Within r2SCAN, layered LiCrO2 is found to have a mean spins with what they induce (Cr) of 2.9 μB.
Within r2SCAN+U, Sr2CuRh3O8 [Cm] is found to have a mean spins with what they induce (Cu) of 1.2 μB.
LaMnNiP2 [I-4m2] was studied in r2SCAN, where its mean spins with what they induce (Mn) equals 3.96 μB.
Cs2LiMnCl6 [C2/m] was studied in r2SCAN+U+rVV10, where its mean spins with what they induce (Mn) equals 4 μB.
RuZn3 [I4/mmm] was studied in r2SCAN, where its mean spins with what they induce (Ru) equals 0.76 μB.
Ba2LaIrO6 [P42/m] was studied in r2SCAN, where its mean spins with what they induce (Ir) equals 2 μB.
Within r2SCAN+U, CoGa2TiO6 [R3] is found to have a mean spins with what they induce (Co) of 3 μB.
Pb2PaMoO6 [C2/m] was studied in r2SCAN+U, where its mean spins with what they induce (Mo) equals 3 μB.
Y2MnZnC [P4/mmm] was studied in r2SCAN (remark: With all its spins parallel, the crystal lies 246 meV per spin above this order in r2SCAN, which is far more than in the model. So its spins don't follow the model, and none of these values can be relied on), where its mean spins with what they induce (Mn) equals 2.52 μB.
Within r2SCAN, CrSnO4 [I-4m2] is found to have a mean spins with what they induce (Cr) of 1.99 μB.
Within r2SCAN+U, WP2O7 [P21] is found to have a mean spins with what they induce (W) of 2 μB.
Within r2SCAN, Li2SrRu2O7 [I4/mmm] is found to have a mean spins with what they induce (Ru) of 2.54 μB.
Within r2SCAN, NaGdHgF6 [P3] is found to have a mean spins with what they induce (Gd) of 7 μB.
Within r2SCAN+U, Ca2Fe(BO3)2 [C2/m] is found to have a mean spins with what they induce (Fe) of 4 μB.
NiVSbO6 [P-31c] was studied in r2SCAN+U, where its mean spins with what they induce (Ni) equals 2 μB.
K3VBr6 [R-3c] was studied in r2SCAN+U+rVV10, where its mean spins with what they induce (V) equals 2 μB.
Within r2SCAN+U, Sm3FeO6 [Cmc21] is found to have a mean spins with what they induce (Fe) of 5 μB.
SrMnF5 [C2/c] was studied in r2SCAN+U, where its mean spins with what they induce (Mn) equals 4 μB.
BaGd2O4 [Fd-3m] was studied in r2SCAN, where its mean spins with what they induce (Gd) equals 7 μB.
C2H18MnN2O12S2 [P-1] was studied in r2SCAN+U+rVV10, where its mean spins with what they induce (Mn) equals 5 μB.
AgPdPtO4 [Imma] was studied in r2SCAN, where its mean spins with what they induce (Pd) equals 1 μB.
MgMnTe2 [R3m] was studied in r2SCAN, where its mean spins with what they induce (Mn) equals 4.9 μB.
LiCrSnCl6 [P-31c] was studied in r2SCAN+U, where its mean spins with what they induce (Cr) equals 3 μB.
Mg3MnCl8 [R-3m] was studied in r2SCAN+U+rVV10, where its mean spins with what they induce (Mn) equals 5 μB.